Calculated properties

Pt7Cu (Fm-3m), +3% (001) biaxial strain, out-of-plane dimension fixed / MEAM (force field) / energy relative to the unstrained structure: 41.59 meV atom⁻¹ / direction-averaged in-plane stress σ_ip (positive for tension): 13.83 GPa
C4H5NO4Se (P-1), +2.4% strain along [010], no Poisson relaxation / rVV10 / energy relative to the unstrained structure: 0.386 meV atom⁻¹ / σ (uniaxial, tension positive): 0.452 GPa
In6N4PAs (P3m1), +2% equibiaxial strain in (0001) / r2SCAN (remark: doubtful) / energy relative to the unstrained structure: 7.129 meV atom⁻¹
lanthanum oxyorthosilicate (La2SiO5) (C2/c), +3% equibiaxial strain in (001) / r2SCAN+SOC / energy relative to the unstrained structure: 13.25 meV atom⁻¹ / direction-averaged in-plane stress σ_ip (positive for tension): 4.395 GPa
ordered Ta3W0.5Mo0.5 (I4/mmm), +1% (110) biaxial strain, out-of-plane dimension fixed / EAM (force field) / energy relative to the unstrained structure: 4.847 meV atom⁻¹ / direction-averaged in-plane stress σ_ip (positive for tension): 4.391 GPa
lithium niobate-type magnesium titanate, -2% equibiaxial strain in (0001) / rigid-ion Morse (force field) / energy relative to the unstrained structure: 10.35 meV atom⁻¹ / direction-averaged in-plane stress σ_ip (positive for tension): -8.228 GPa
Zr2Pt2Te3Se5 (Pm), +1.6% uniaxial strain along [010] / BEEF-vdW / energy relative to the unstrained structure: 1.890 meV atom⁻¹ / σ (uniaxial, tension positive): 1.338 GPa
CdSn5O6, sheet, +1.6% in-plane biaxial strain / SevenNet-0 (machine-learned potential) / energy relative to the unstrained structure: 3.583 meV atom⁻¹ / mean normal membrane stress (tension positive): 0.899 N/m
Fe2PdPtTe8 (C2/m), +2% equibiaxial strain in (001) / PET-OMat-S (machine-learned potential) / energy relative to the unstrained structure: 3.436 meV atom⁻¹ / direction-averaged in-plane stress σ_ip (positive for tension): 1.078 GPa
ordered In0.25Al0.75P0.75Sb0.25 (Pmm2), uniaxial strain ε = +2% along [001] / rSCAN / energy relative to the unstrained structure: 2.170 meV atom⁻¹ / σ (uniaxial, tension positive): 1.541 GPa
CaCuO2 (Cmmm), uniaxial strain ε = +0.5% along [001] / SevenNet-l3i5 (machine-learned potential) / energy relative to the unstrained structure: 0.161 meV atom⁻¹ / σ (uniaxial, tension positive): 0.848 GPa
Cr2Hf2C3 (R3m), +2% (10-10) biaxial strain, out-of-plane dimension fixed / PBEsol / energy relative to the unstrained structure: 14.11 meV atom⁻¹ / direction-averaged in-plane stress σ_ip (positive for tension): 9.680 GPa
Th4N2Bi2SO (C222), +1% equibiaxial strain in (100) / PBEsol / energy relative to the unstrained structure: 2.195 meV atom⁻¹ / direction-averaged in-plane stress σ_ip (positive for tension): 1.626 GPa
VAu4 (C2/m), +1.2% [010]/[100] shear strain / MACE-MPA-0 (machine-learned potential) / energy relative to the unstrained structure: 0.411 meV atom⁻¹ / shearing stress: 0.637 GPa
SrAg2GeS2Se2 (P1), -3% (010) biaxial strain, out-of-plane dimension fixed / r2SCAN / energy relative to the unstrained structure: 16.53 meV atom⁻¹ / direction-averaged in-plane stress σ_ip (positive for tension): -3.766 GPa
palmierite-type strontium orthovanadate, -1.5% equibiaxial strain in (0001) / r2SCAN / energy relative to the unstrained structure: 3.176 meV atom⁻¹ / direction-averaged in-plane stress σ_ip (positive for tension): -2.203 GPa
ordered Cd0.8Hg0.2Se0.4Te0.6 (R3m), uniaxial strain ε = +1.2% along [11-20] / r2SCAN / energy relative to the unstrained structure: 0.525 meV atom⁻¹ / σ (uniaxial, tension positive): 0.482 GPa
sodium indate (NaInO2) (R-3m), -2.4% strain along [1-100], no Poisson relaxation / r2SCAN / energy relative to the unstrained structure: 5.618 meV atom⁻¹ / σ (uniaxial, tension positive): -5.942 GPa
Y2C3N6 (C2/m), uniaxial strain ε = -1% along [010] / r2SCAN / energy relative to the unstrained structure: 0.524 meV atom⁻¹ / σ (uniaxial, tension positive): -1.097 GPa
ordered GeTe0.5S1.5 (C2), uniaxial strain ε = +1% along [010] / PET-OMat-S+D3(BJ) (machine-learned potential) / energy relative to the unstrained structure: 0.190 meV atom⁻¹ / σ (uniaxial, tension positive): 0.235 GPa
Mn4Co2GaSi (P-4m2), +2.4% equibiaxial strain in (001) / PET-OMat-S (machine-learned potential) / energy relative to the unstrained structure: 10.79 meV atom⁻¹ / direction-averaged in-plane stress σ_ip (positive for tension): 5.838 GPa
SiSn (P4122), +5.4% shear strain between [100] and [001] / rVV10 / energy relative to the unstrained structure: 8.938 meV atom⁻¹ / shearing stress: 1.923 GPa
Y3CuSe6 (P-1), +2% uniaxial strain along [001] / PET-MAD-S 1.6 (machine-learned potential) / energy relative to the unstrained structure: 1.728 meV atom⁻¹ / σ (uniaxial, tension positive): 1.102 GPa
CsNaCd2Sb2 (P-3m1), +3% uniaxial strain along [1-100], other dimensions held / PET-MAD-S 1.6 (machine-learned potential) / energy relative to the unstrained structure: 4.968 meV atom⁻¹ / σ (uniaxial, tension positive): 1.512 GPa
LaAg3Sb2 (P-3m1), +2.25% [1-100]/[11-20] shear strain / SevenNet-l3i5 (machine-learned potential) / energy relative to the unstrained structure: 0.473 meV atom⁻¹ / shearing stress: 0.279 GPa
tetragonal BaCu2S2, uniaxial strain ε = -0.75% along [110] / PBEsol / energy relative to the unstrained structure: 0.261 meV atom⁻¹ / σ (uniaxial, tension positive): -0.568 GPa
ordered PbS0.25Te0.75 (P4/mmm), +2% strain along [001], no Poisson relaxation / GFN1-xTB (tight binding) / energy relative to the unstrained structure: 10.22 meV atom⁻¹ / σ (uniaxial, tension positive): 5.500 GPa
ordered Mg0.125Cd0.5Zn0.375S (P3m1), +1.6% strain along [0001], no Poisson relaxation / MACE-MPA-0 (machine-learned potential) / energy relative to the unstrained structure: 1.945 meV atom⁻¹ / σ (uniaxial, tension positive): 1.642 GPa
orthorhombic cesium lead bromide (Pnma), uniaxial strain ε = -2% along [001] / PBEsol / energy relative to the unstrained structure: 0.854 meV atom⁻¹ / σ (uniaxial, tension positive): -0.368 GPa
CdSc2Zr (P4/mmm), +1.5% equibiaxial strain in (001) / r2SCAN (remark: doubtful) / energy relative to the unstrained structure: 1.918 meV atom⁻¹
ordered ScGa2Al0.5In0.5O6 (C2), uniaxial strain ε = +2% along [100] / PET-OMat-S (machine-learned potential) / energy relative to the unstrained structure: 2.312 meV atom⁻¹ / σ (uniaxial, tension positive): 3.226 GPa
SnSi4Ge4C (Cm), +2.25% biaxial strain in the (100) plane / r2SCAN / energy relative to the unstrained structure: 11.67 meV atom⁻¹ / direction-averaged in-plane stress σ_ip (positive for tension): 4.044 GPa